Task: estimate the transition-state theory on rev-vdW-DF2//r2SCAN+rVV10 result for the etch step (*O)3Si(OH) + HF(g) → (*O)3SiF + H2O(g) (HF replacing OH) on hydroxylated α-cristobalite SiO₂(101) with 4.9 single silanols per nm² (1.63 nm^2 surface supercell) (remark: r2SCAN+rVV10 missed its lab check on barriers).
Answer: log10(rate/s⁻¹) per free site, from the gas at 1 Torr and 25 °C -6.8, log10(rate/s⁻¹) per free site, from the gas at 1 Torr and 250 °C -2.9, log10(rate/s⁻¹) per free site, from the gas at 1 Torr and 600 °C -0.8, log10 of the unimolecular rate constant in s⁻¹ at 25 °C, adsorbed state to transition state -6.3, log10 of the unimolecular rate constant in s⁻¹ at 250 °C, adsorbed state to transition state 1.8 and log10 of the unimolecular rate constant in s⁻¹ at 600 °C, adsorbed state to transition state 6.1

Task: estimate the r2SCAN+rVV10 result for an unsupported 6-cation-layer (001) slab cleaved from ferroelectric o-HfO₂ (Pca21) (polar axis c, 1×2 cell, with 2 × (OH⁻ added on the positive face and H⁺ added on the negative face), doped with 1 Y for Hf and 1 interstitial H per 52 Å² cell, dopants in the outermost cation layer at the polarization's negative face) (remark: not checked against measurements).
Answer: solution energy (taking up bixbyite Y2O3 and H2O and giving off monoclinic HfO2) -1.852 eV per Y

Q: What does optB88-vdW//rev-vdW-DF2 give for the (111) surface of PtSi (space group Pnma) (outer planes as cut: Si/Pt/Si/Si at depths of 0.0/0.3/0.4/0.5 Å, axes: 5.7 × 3.6 × 6.0 Å) (remark: not checked against measurements)?
A: The electron work function is 5.01 eV.
As measured, PtSi (Pnma) has a work function of 4.97 eV.

Task: estimate the DD-r2SCAN + one-dimensional multiphonon theory with HSE06 coupling result for Os_Zr in monoclinic zirconia (space group P2₁/c, no. 14) (total magnetic moment 1 μB for q = -3 and 0 μB for q = -4, metastable configuration at q = -3) (remark: one charge is never the lowest (negative U); the repulsion is overstated; such values missed their lab check badly, and real capture can be far faster).
Answer: σ_n (direct multiphonon, 300 K, q = -3) 1.2e-20 cm²

Q: What does r2SCAN meta-GGA give for a Ga atom (bonded to 5 O; 2.71 Å from the defect) at interstitial H (charge -1; as a hydroxyl; nearest metals In at 2.4 Å, In at 2.6 Å, In at 2.6 Å, Ga at 2.7 Å and In at 3.0 Å) in a-InGaZnO (In:Ga:Zn = 5:1:3) (remark: not checked against measurements; a learned potential made the glass; the structure isn't a minimum in HSE06; it may ionize in a larger cell; metals trap two of the electrons, and in HSE06 such forms are almost never as stable as charge +1; without the cell's charged background, about 0.2 eV higher per unit of positive charge; with the core hole its sign may differ)?
A: The initial-state Ga 1s binding energy relative to the average for gallium in the defect-free film is 0.27 eV and the initial-state contribution to the Ga 1s binding energy shift, referenced to the same atom with no defect present is 0.06 eV.

Q: What does r2SCAN meta-GGA give for an O atom (bonded to 2 In and 1 Zn; 2.63 Å from the defect) at an O vacancy (charge +2; the missing O was bonded to 2 In and 2 Zn; nearest metals In at 2.2 Å, Zn at 2.5 Å, Zn at 2.5 Å, In at 2.7 Å and In at 3.2 Å) in amorphous In-Zn-O with In:Zn = 1:3 (remark: such values missed their lab check; a learned potential made the glass)?
A: The ¹⁷O C_Q is 3.05 MHz and the asymmetry η_Q of the quadrupole coupling tensor is 0.36.

Task: estimate the r2SCAN + dilute-defect thermodynamics result for dihafnium silicide (Hf₂Si) (space group I4/mcm, no. 140) (Hf-rich by 0.2 at.%) (remark: this method missed its lab check on diffusion in compounds; a lower path may exist).
Answer: apparent activation energy for diffusion parallel to c by the Hf interstitial mechanism at 300 °C, formation and migration energies combined 7.04 eV

Task: estimate the r2SCAN+rVV10 result for wurtzite-type GaN with scandium on 33.3% of the cation sites, segregated to every second (0001) plane (no external stress, supercell composition Ga₃₂Sc₁₆N₄₈).
Answer: mean net Bader charge of Sc 1.88 e, mean net Bader charge of Ga 1.64 e and mean net Bader charge of N -1.72 e

Task: estimate the r2SCAN with semicore states result for an O atom (bonded to 2 Ga and 1 Zn at 1.80 to 2.14 Å) in reduced-density amorphous InGaZnO₄ (ρ = 5.24 g cm⁻³) (no defects, quench #6) (remark: such values missed their lab check; a learned potential made the glass).
Answer: ¹⁷O C_Q -3.89 MHz

Q: What does LAK on r2SCAN geometries give for a Zn atom (bonded to 4 O; to 5 O without the defect; 3.51 Å from the defect) at an O vacancy holding one H (charge -1; as H on metal; the missing O was bonded to 1 Ga and 3 Zn; nearest metals Zn at 1.4 Å, Zn at 1.4 Å, Zn at 1.6 Å, Zn at 3.4 Å and Zn at 3.4 Å) in a-InGaZnO (In:Ga:Zn = 1:3:6) (remark: such values missed their lab check; a learned potential made the glass; metals trap two of the electrons, and in HSE06 such forms are almost never as stable as charge +1)?
A: The ⁶⁷Zn C_Q is -26.8 MHz.

Task: estimate the PBEsol on r2SCAN geometries result for Co in solid solution in zirconium (Zr) (space group P6₃/mmc, no. 194) (remark: the same calculation in r2SCAN missed its lab check on differences between solutes; this route is in doubt).
Answer: equilibrium activation enthalpy of vacancy-assisted diffusion, with its most stable site as the zero of energy 3.12 eV

Q: What does RPBE//r2SCAN+rVV10 give for the reaction OH(surface) + HCl(g) → Cl(surface) + H2O(g) on β-Si3N4(0001) with 6.0 OH and 6.0 NH per nm², after replacing 0.7 OH per nm² by Cl (1.50 nm² cell) (remark: not checked against measurements; the starting surface has a lower form)?
A: The mean energy change of the reaction on going from zero to this coverage is 0.29 eV.

Task: estimate the rev-vdW-DF2//r2SCAN+rVV10 result for the reaction Zr(NMe2)2* + F* + HNMe2(g) → Zr(NMe2)3* + HF(g) at a top Zr atom (originally bonded to already come out onto the surface, 6.4 Å from its site, and has 6 F) on fluorinated monoclinic ZrO2(-111), with 18.0 F per nm² (in a rebuilt form of the surface, 1.33 nm² cell) (remark: not checked against measurements; includes a rearrangement of the surface; the surface has many rebuilt forms, and lower ones may exist; the surface is metastable, as it has a lower form).
Answer: reaction energy of the ligand's uptake 1.36 eV

Task: estimate the HSE06 on r2SCAN+rVV10 geometries result for polar orthorhombic (Pca21) ZrO2 with La on 6.25% of the cation sites and compensating vacancies on 1.56% of the O sites, with the dopants filling adjacent cation planes in turn, normal to the polar phase's c axis (stress-free, Zr30La2O63 cell, lowest unconstrained path found for polarization reversal in 32 formula units).
Answer: calculated bandgap energy (at the transition state) 5.17 eV

Q: What does RPBE//r2SCAN+rVV10 give for the etch step (*Si)2SiBr2 + Br2(g) → (*Si)SiBr3 + *SiBr (Br2 breaking the Si-Si back bond; once the site has reacted with 1 Br2) on Si(100)-(2×1), with one Br on each dimer atom (1.18 nm² cell) (remark: not checked against measurements; includes the strain of a crowded layer; one ligand starts as a bridge to another atom; other bonds change too)?
A: The product energy with respect to the separated reactants is 1.03 eV.

Task: estimate the harmonic transition-state theory on r2SCAN+rVV10//rev-vdW-DF2 result for Ta(NH)Cl₃* decomposition to TaCl₃* and NH* over the N-terminated (10-11) facet of epsilon-TaN (remark: the same calculation in rev-vdW-DF2 missed its lab check on barriers; the saddle has no imaginary mode on a rigid slab; the barrier may be too low, as DFT didn't follow the whole path).
Answer: log₁₀ of the forward rate constant k_f (s⁻¹) at 200 °C 5.4, log₁₀ of the forward rate constant k_f (s⁻¹) at 300 °C 6.7, log₁₀ of the forward rate constant k_f (s⁻¹) at 400 °C 7.6 and log10 of the reverse rate constant in s⁻¹ at 300 °C, per site at unit coverages 5.8